formula & symmetry & case & functional & remark & result \\
\hline
CH$_{2}$NH adsorbate on W(110) & - & - & rev-vdW-DF2 & - & ΔZPE of adsorption 0.02 eV; net Bader charge of the adsorbate -0.91 e; Δφ on adsorption at 1.14 nm² per adsorbate -0.53 eV; largest harmonic frequency of the adsorbed species 3355 cm^-1 \\
wurtzite aluminum nitride & - & point defect $\mathrm{Pt_{Al}}$, charge state 0, 3 unpaired spins & DFT-HSE06 & - & Pt self-force constant (same in all directions) 11.8 eV/Å² \\
Ru(0001) with 1 ML of H in fcc sites & - & C atom (in CHF3, which has no bond to the surface; bonded to H and 3 F) of reacted CF3 (turned into CHF3 (with H from the slab, with no bond to the surface)), coverage 0.99 × 10¹⁴ cm⁻² & r²SCAN on r²SCAN+rVV10 geometries & other products may be lower & C Bader charge (ground state) 1.83 e; final-state partial charge on C from Bader analysis, including the charge of the core hole 0.84 e; change in adsorbate Bader electron population from the ground state to the core-hole state (overestimates electron transfer) 0.30 \\
alpha-Al2O3 & R-3c & Sb on Al's site, charge -1, spin 1/2, about C3 symmetry, nucleus: Al with 6 O at 1.90 to 1.94 Å, 3.13 Å from the atom with the most spin & DFT-HSE06 & the isotropic part lacks core polarization & a$_{iso}$(²⁷Al) -4.57 MHz; axial hyperfine coupling constant b of ²⁷Al with A∥ = a + 2b 0.52 MHz \\
hydroxylated m-ZrO$_{2}$($\bar{1}$11), bridging OH coverage 4.5 nm⁻² & - & reaction O-H* + Ru(EtCp)2 → O-Ru(EtCp)* + EtCpH (Ru(EtCp)2 = bis(ethylcyclopentadienyl)ruthenium) at a full inhibitor layer of 3-hexyne (bound by hexyne + H* → C6H11*; 3.0 per nm²), less one molecule per cell,, 1.33 nm² supercell, gas pressure 10 Pa & transition-state theory on HSE06-D3(BJ)//r²SCAN+rVV10 & not checked against measurements; the reference layer relaxed to a lower form; with estimated vibrations & log10 of net reaction events per site per second at 150 °C, disregarding competing reactions -22.6; log10 of net reaction events per site per second at 250 °C, disregarding competing reactions -17.3; log10 of net reaction events per site per second at 350 °C, disregarding competing reactions -14.0 \\
Mo + W system (two neutral atoms in free space) & - & lowest electronic state found, interaction energy divided by the bare nuclear Coulomb repulsion & scalar-relativistic r²SCAN & not checked against measurements & Coulomb screening factor for atoms 0.8 Å apart 0.0110; Coulomb screening factor for atoms 0.9 Å apart 0.00731; Coulomb screening factor for atoms 1 Å apart 0.00480 \\
isolated Cu adatom on Cu(100) with 0.25 ML of Ni substituted into the surface layer & - & - & transition-state theory on PBEsol with r²SCAN+rVV10's prefactor & not checked against measurements; the added element's arrangement is assumed; the prefactor is assumed, and may be tenfold off & rate constant k$_{ex}$(25 °C) per path for exchange with a surface atom 0.0070 s⁻¹; rate constant k$_{ex}$(100 °C) per path for exchange with a surface atom 6.4 s⁻¹; rate constant k$_{ex}$(250 °C) per path for exchange with a surface atom 15000 s⁻¹; rate constant k$_{ex}$(400 °C) per path for exchange with a surface atom 1.1e+06 s⁻¹ \\
clean Au(111) single-crystal surface & - & ordered monolayer of the thiol C18H38S (R-SH → RS* + ½ H2, R = octadecyl) & BEEF-vdW on rev-vdW-DF2 geometries & this kind of calculation missed its lab check; without the metal adatoms that real thiolates bind; without the herringbone reconstruction & packing density with the lowest energy per molecule among 3.92, 4.58 and 5.49 4.58 molecules/nm² \\